First-principles data

According to r2SCAN+rVV10, against HSE06's band edges, an As atom occupying a Se lattice site in Be<sub>3</sub>Se<sub>2</sub>S in Cmc2<sub>1</sub> has an acceptor charge transition level referenced to the VBM of 1.13 eV, a distance of the deepest charge transition level from the closer band edge of 1.13 eV, an acceptor-related emission peak energy of 2.64 eV and a classical capture barrier height in the configuration coordinate diagram of 3.85 eV.

According to r2SCAN+rVV10, Cs<sub>6</sub>BSb<sub>3</sub> in P2<sub>1</sub>/m has a calculated density of 4.84 g cm⁻³, an energy relative to competing phases of 146 meV atom⁻¹ and an atomization energy per atom of 2.34 eV/atom.

According to r2SCAN+rVV10, the potassium strontium oxide K<sub>2</sub>SrO<sub>2</sub> in Pbcn has a computed band gap of 2.27 eV.

At the r²SCAN level, Mg2VB5 in R-3m shows a computed band gap of 0.00 eV.

According to r2SCAN+rVV10, the barium tin molybdenum selenide BaSn<sub>30</sub>MoSe<sub>32</sub> in P1 has a bulk modulus of 31 GPa.

According to r2SCAN+rVV10, RbLa<sub>4</sub>Sb<sub>3</sub>S<sub>2</sub> in R3m has a bulk modulus of 46 GPa.

According to RPBE, the (111) surface plane of Zn-Al compound ZnAl<sub>3</sub> in Pm-3m has a ΔE_O (RPBE) of -1.60 eV.

At the r2SCAN+rVV10 level, W<sub>3</sub>TeS<sub>5</sub> in C2/m shows an E<sub>form</sub> of -0.76 eV/atom.

At the r2SCAN, against HSE06's band edges level, N on O's site in Tl3NbO4 in Pmn21 shows a donor transition level below the conduction band minimum of 1.95 eV, an acceptor transition level of the dopant relative to the valence-band maximum of 0.79 eV and a distance of the deepest charge transition level from the closer band edge of 0.79 eV.

According to r²SCAN, MnGeTe2 in R-3m has an E<sub>form</sub> of -0.24 eV/atom.

At the r2SCAN+U level, the copper titanium oxide Cu<sub>2</sub>TiO<sub>3</sub> in C2/m shows a shear modulus G of 14 GPa and an elastic modulus of 40 GPa.

According to r2SCAN+rVV10, Cu<sub>2</sub>HgSiO<sub>4</sub> in I-42m has a total magnetic moment per atom of 0.05 Bohr magnetons per atom.